First-principles data

TaWN2 [No. 156], (11-20) facet, d_slab = 6.0 Å; HSE03 (remark: doubtful: the cells may differ in a second way, such as a distortion that only some of them made, so their differences needn't come from the stated change); calculated band gap: 0.00 eV